Computed values

[r2SCAN meta-GGA] C diffusion along the Σ9 (221)[1-10] symmetric tilt grain boundary in fcc Au (remark: this method missed its lab check): migration barrier of the interstitial C (along [1-10]) = 0.43 eV, migration barrier of the interstitial C (along [11-4]) = 0.70 eV